Computed values

* formation of the CHBrI⁺/Cl⁻ ion pair in electron collisions with free CHClBrI molecules: r2SCAN-D4//ωB97X-D3(BJ) (remark: not checked against measurements) thermochemical threshold at 0 K 7.36 eV
* TiClBr + Br⁺ + 2e⁻ channel in the electron ionization of gas-phase TiClBr2: r2SCAN-D4//ωB97X-D3(BJ) (remark: not checked against measurements) thermochemical threshold at 0 K 15.85 eV
* gas-phase dissociative electron attachment e⁻ + HfCl2(OiPr) → HfCl2 + OiPr⁻: r2SCAN-D4//ωB97X-D3(BJ) (remark: not checked against measurements) thermochemical threshold at 0 K 3.74 eV
* dissociative electron capture by gaseous BF(NH3) to form atomic fluorine and B(NH3)⁻ (a loose cluster of fragments): B2GP-PLYP-D3(BJ)//ωB97X-D3(BJ) (remark: not checked against measurements) thermochemical threshold at 0 K 3.55 eV
* gas-phase dissociative electron attachment e⁻ + Ru(MeCp)(NH2) → Ru(MeCp) + NH2⁻: B2GP-PLYP-D3(BJ)//ωB97X-D3(BJ) (remark: not checked against measurements) thermochemical threshold at 0 K 3.42 eV
* e + ReO3(NH2) → NH2 + ReO3+ + 2e (dissociative ionization, gas phase): B2GP-PLYP-D3(BJ)//ωB97X-D3(BJ) (remark: not checked against measurements) thermochemical threshold at 0 K 14.32 eV
* gas-phase dissociative electron attachment e⁻ + Fe(OH)(Me-amd) → Fe(Me-amd) + OH⁻, Me-amd: N,N'-dimethylacetamidinato: ωB97M-V//ωB97X-D3(BJ) (remark: not checked against measurements; a ground state's spin is unsure) thermochemical threshold at 0 K 3.13 eV
* gas-phase dissociative ionization e⁻ + CoCp(N2) → Co(N2)⁺ + Cp + 2 e⁻: ωB97M-V//ωB97X-D3(BJ) (remark: not checked against measurements) thermochemical threshold at 0 K 10.17 eV
* gas-phase dissociative electron attachment e⁻ + GaH2Et → GaH2 + C2H5⁻: PBE0-D3(BJ)//ωB97X-D3(BJ) (remark: not checked against measurements) thermochemical threshold at 0 K 3.28 eV
* the gas-phase ion-pair formation e⁻ + P(NMe2)2 → P(NMe2)⁺ + NMe2⁻ + e⁻: B2GP-PLYP-D3(BJ)//ωB97X-D3(BJ) (remark: not checked against measurements) thermochemical threshold at 0 K 9.06 eV
* the gas-phase dissociative ionization e⁻ + SbOBr2 → SbBr2 + O⁺ + 2 e⁻: B2GP-PLYP-D3(BJ)//ωB97X-D3(BJ) (remark: not checked against measurements) thermochemical threshold at 0 K 16.44 eV
* dissociative attachment process e + InCl3(CO) → Cl + InCl2(CO)⁻ in the gas phase: r2SCAN-D4//ωB97X-D3(BJ) (remark: not checked against measurements) thermochemical threshold at 0 K 0.65 eV
* the gas-phase ion-pair formation e⁻ + TiCp2Me2 → TiCp2Me⁺ + CH3⁻ + e⁻: ωB97M-V//ωB97X-D3(BJ) (remark: not checked against measurements) thermochemical threshold at 0 K 7.97 eV
* the gas-phase ion-pair formation e⁻ + TaClBr4 → TaBr4⁺ + Cl⁻ + e⁻: ωB97M-V//ωB97X-D3(BJ) (remark: not checked against measurements) thermochemical threshold at 0 K 6.88 eV
* dissociation of an isolated BH2(OH) molecule into BH(OH) and H⁻ upon capture of a free electron: ωB97M-V//ωB97X-D3(BJ) (remark: not checked against measurements) thermochemical threshold at 0 K 3.69 eV
* reaction SiF(SH)(g) + e⁻ → SiF⁻(g) + SH(g): PBE0-D3(BJ)//ωB97X-D3(BJ) (remark: not checked against measurements) thermochemical threshold at 0 K 2.77 eV